Simulation summary

Crystal & System & Method & Remark & IR band intensity per simulation cell (sum over both field directions parallel to the surface) [km/mol] \\
\hline
bare silicon (001) surface with a 2×1 reconstruction & band of the rock of CH3 bonded to Si (mixed with the wag of SiH2 bonded to C and Si; 2 modes per cell) at the reacting site after the step SiH3CH3(g) → SiH2CH3* + H* (at the two atoms of one dimer (bare Si and bare Si)), 2.4 nm² cell & PBEsol & not checked against measurements; the product may have lower forms; rough, from few k-points & 200 \\